DFT results

When a neutral hafnium monovacancy in trigonal Bi₂NiZr₃Hf₃ in #157 (27-atom cell, from the pure elements) is calculated with AM05 (remark: doubtful: it includes the strain energy of another functional's geometry), the defect formation energy is 3.04 eV.

We ran r2SCAN on a neutral copper monovacancy in trigonal GaCu₂Y₃Mg₃ in #157 (27-atom cell, from the pure elements) and found that its defect formation energy is 1.16 eV.

When a neutral palladium monovacancy in triclinic AlAu₈Pd₂ in #2 (33-atom cell, from the pure elements) is calculated with r2SCAN, the defect formation energy is 0.86 eV.

We ran r2SCAN on a neutral germanium monovacancy in hexagonal Al₃LaGe₂ in #194 (48-atom cell, from the pure elements) and found that its defect formation energy is 0.97 eV.